[PBEsol+DMFT] trigonal TiW₂Nb₂C₅ [P3m1]: maximum long-time d-shell magnetic moment in the paramagnetic phase = 0.127 μ_B, max. instantaneous d moment = 1.659 μ_B, mass enhancement m*/m = 1.056
[PBEsol+DMFT] cubic IrNbTaTi [F-43m]: maximum long-time d-shell magnetic moment in the paramagnetic phase = 0.165 μ_B, max. instantaneous d moment = 1.726 μ_B, mass enhancement m*/m = 1.097